compound; theory; remark; E_bind (> 0 is attractive) for neutral defects [eV]
substitutional Ni on the W site next to S vacancy in freestanding 2H-WS₂ monolayer; HSE06; not checked against measurements; 1.89
Mn_Mo with adjacent adsorbed H in monolayer 2H-MoSe₂ without substrate; HSE06; "the same atoms are lower as another defect; not checked against measurements"; 1.48